First-principles data

formula  space group  method  result
NaLuPd2F8  I422  r²SCAN+rVV10  density 6.14 g/cc; E_compound − E_competing phases 38 meV atom⁻¹; atomisation energy per atom 4.48 eV atom⁻¹
W₃Te₂S₄  Cm, #8  r²SCAN+D4  magnetization M 0.00 Bohr magnetons per atom